Q: What does HSE give for a bismuth-on-aluminum substitution in corundum (Al2O3)?
A: The d_min(Bi–O), q = +2 is 1.99 Å, the distance of the Bi atom from the lattice site, charge +2 is 0.07 Å, the d_min(Bi–O), q = +1 is 2.06 Å, the distance of the Bi atom from the lattice site, charge +1 is 0.23 Å, the d_min(Bi–O), q = 0 is 2.13 Å and the distance of the Bi atom from the lattice site, charge 0 is 0.35 Å.

Q: What does r²SCAN give for substitutional Bi on the Ta site (BiTa) in B-tantala (C2/c)?
A: The d_min(Bi–O), q = +2 is 2.00 Å, the distance of the Bi atom from the lattice site, charge +2 is 0.27 Å, the d_min(Bi–O), q = +1 is 2.05 Å, the distance of the Bi atom from the lattice site, charge +1 is 0.11 Å, the d_min(Bi–O), q = 0 is 2.02 Å and the distance of the Bi atom from the lattice site, charge 0 is 0.04 Å.

Q: What does r²SCAN give for substitutional Bi on the Zr site (BiZr) in zircon-type ZrSiO₄?
A: The d_min(Bi–O), q = +1 is 2.14 Å, the distance of the Bi atom from the lattice site, charge +1 is 0.00 Å, the d_min(Bi–O), q = 0 is 2.21 Å, the distance of the Bi atom from the lattice site, charge 0 is 0.00 Å, the d_min(Bi–O), q = -1 is 2.26 Å and the distance of the Bi atom from the lattice site, charge -1 is 0.00 Å.

Q: What does r²SCAN give for substitutional Bi on the Hf site (BiHf) in baddeleyite-type hafnia?
A: The d_min(Bi–O), q = +1 is 2.09 Å and the distance of the Bi atom from the lattice site, charge +1 is 0.03 Å.

Task: estimate the HSE result for substitutional Bi on the Pb site (BiPb) in PZT 50/50 (R3m) (on the 3a site with 9 O neighbours at a mean 2.77 Å) (remark: this charge state isn't settled).
Answer: d_min(Bi–O), q = +3 2.16 Å, distance of the Bi atom from the lattice site, charge +3 0.26 Å, d_min(Bi–O), q = +1 2.16 Å, distance of the Bi atom from the lattice site, charge +1 0.31 Å, d_min(Bi–O), q = 0 2.20 Å and distance of the Bi atom from the lattice site, charge 0 0.43 Å